DFT results

PET-OMat-S (machine-learned potential) run on wurtzite-derived Zn3MoN4, under biaxial strain of -3% in the (001) plane, other dimensions fixed finished: strain energy = 23.59 meV/atom, average in-plane stress (tensile positive) = -10.74 GPa
DFT (r2SCAN) run on tetragonal CdAl2SiN4 (I-42m), under 10 GPa finished: average volume per atom = 10.6 Å³ per atom
SevenNet-0+D3(BJ) (machine-learned potential) run on tetragonal BaTiN2 (I-42d) finished: modulus of rigidity (Hill average) = 26.88 GPa, Young's modulus E in the Hill approximation = 73.51 GPa, single-crystal elastic constant C11 = 175.4 GPa, single-crystal elastic constant C12 = 70.04 GPa, single-crystal elastic constant C13 = 81.76 GPa, single-crystal elastic constant C33 = 84.32 GPa
DFT (PBEsol) run on monoclinic AlIn3P3Sb (Pm), uniaxial strain ε = +2.4% along [100] finished: average volume per atom = 26.2 Å³ per atom
DFT (r2SCAN) run on tetragonal CdHgZn2S4 (I-4) finished: computed minimum direct band gap = 1.433 eV
hybrid DFT (HSE06) run on CdSnSSe (P-6m2), on the lattice of CdPbSSe finished: computed minimum direct band gap = 0.544 eV
DFT (PBEsol) run on trigonal CdZn5Se6 (P3m1), constrained to the MgZn5Se6 lattice (remark: doubtful) finished: low-frequency dielectric constant = 10.1
DD-RSH-CAM run on monoclinic Cd3ZnSe3Te (Cm), uniaxial strain ε = -1.5% along [100] finished: computed Eg = 1.78 eV